First-principles data

According to r2SCANh, Al₂BaTe₄ (No. 125) has a formation energy of -1.13 eV/atom.
According to r2SCAN+U, BaCuFeLuO₅ (No. 99) has a formation energy of -2.46 eV/atom.